Simulation summary

PtTl2F6 (P-3m1) by r2SCAN (remark: doubtful: two programs disagree under PBEsol) -> shortest distance from Tl to its first shell of neighbours 2.902 Å